Simulation summary

With r2SCAN+rVV10, we obtain for ordered CoSe₁.₅S₀.₅ [C2/m] a magnetic moment of 0.00 μ_B/atom.
With r2SCAN+U, we obtain for Fe2 Lu1 O4 [C2/m] a DOS(EF) of 0.15 per eV per atom.
Calculations on C₁₁H₁₉N₃O₃ [P1] with r2SCAN+rVV10 yield an energy separation ΔE to the next valence band of 0.10 eV.
With r²SCAN, we obtain for P4 Ru6 U1 [P-6m2] an average volume per atom of 14.0 A^3/atom.